Simulation summary

| Compound | Symmetry | Case | Functional | Remark | Isotropic hyperfine parameter a for ⁴⁷Ti [MHz] | Dipolar hyperfine constant T for ⁴⁷Ti (A∥ = a_iso + 2T) [MHz] | CQ(⁴⁷Ti) [MHz] | Voronoi spin population of the atom [electrons] |
|---|---|---|---|---|---|---|---|---|
| anatase TiO2 | I41/amd | N on O's site, charge 0, spin 1/2, about C2v symmetry, nucleus: Ti with 5 O at 1.92 to 2.00 Å and 1 N at 2.07 Å, 2.07 Å from the atom with the most spin | PBEsol on HSE06 geometries | this charge is never the stable one | 2.66 | -0.44 | -7.02 | 0.014 |